At the PBEsol level, In₃P₂As in P3m1 shows a stiffness matrix element C44 of 26.49 GPa, a Hill-averaged Poisson ratio of 0.292, a Vickers hardness H_V from an empirical formula of 4.587 GPa, a v_L (polycrystal) of 4.520 km/s, an aggregate shear-wave velocity V_S of 2.449 km/s and a Θ_D (elastic) of 273.6 K.
At the PBE level, FeNi₂O₃ in P3̄m1 (remark: doubtful) shows a formation energy from the elements of -0.64 eV atom⁻¹.
At the PET-OMat-S (machine-learned potential) level, HfWV2Si4 in Pm (remark: without LO-TO splitting) shows an ω_max(Γ) of 450 cm^-1.
According to GW (G0W0@PBEsol), ordered InP₀.₇₅As₀.₂₅ in Amm2 has a calculated E_g of 0.81 eV.
According to PBEsol, NaInS₂ in R3̄m (biaxially strained by +3% in the (0001) plane) has a calculated E_g of 1.74 eV. In the lab, unstrained NaInS2 (R-3m) shows a band gap of 2.3 eV.
According to LDA, BaAl₄ in I4/mmm (+4.5% biaxial (001) strain at constant perpendicular cell length) (remark: without LO-TO splitting) has an ω_max(Γ) of 290 cm^-1.
According to PBE, GaAl2N3 in Immm has a unit-cell parameter a of 2.928 angstrom, a unit-cell edge length b of 4.139 angstrom, a lattice parameter c of 8.790 angstrom, a ρ of 5.166 g/cm3 and a mean NN distance of 2.043 angstrom.
According to PBEsol, wurtzite indium nitride in P6₃mc (biaxially strained by -2.4% in the (112̄0) plane) has an out-of-plane strain normal to (112̄0) of 2.377 %.
According to PET-OMat-S (machine-learned potential), TaNbTe₅ in Pm has a formation energy from the elements of -0.03 eV atom⁻¹.
According to SCAN, rock-salt tantalum carbide has a DOS at E_F of 0.303 states/eV per atom and a mean Fermi velocity ⟨v_F⟩ of 10.10 10⁵ m/s.
At the HSE06@PBE level, MgZn₂S₃ in P3m1 shows a calculated minimum vertical band gap of 3.543 eV.
According to PBE, SrSc₂NbO₆ in R32 (keeping the SrSc₂TiO₆ lattice) has a mean density of states in a window of roughly ±0.2 eV centred on E_F of 0.571 states/eV per atom.